Computed values

| Compound | System | Functional | Remark | Result |
|---|---|---|---|---|
| monoclinic HfO$_{2}$ | tin substituting for hafnium (SnHf), net spin 0 μB at charge 0 and 1 μB at charge -1 | DD-r2SCAN + one-dimensional multiphonon theory with HSE06 coupling | one charge is never the lowest (negative U); from an extrapolated curve; near or past the s-wave limit, so it only shows fast capture; such values missed their lab check badly, and real capture can be far faster | direct MPE electron capture cross section at 300 K (initial charge 0) 7.9e-14 cm² |
| monoclinic (P21/c) HfO2 with Mo on 12.5% of the cation sites and compensating vacancies on 6.25% of the cation sites | stress-free, one quasi-random Hf26Mo4O64 cell | r2SCAN+rVV10 | not checked against measurements | VRH bulk modulus 155 GPa; shear modulus G (VRH) 83 GPa |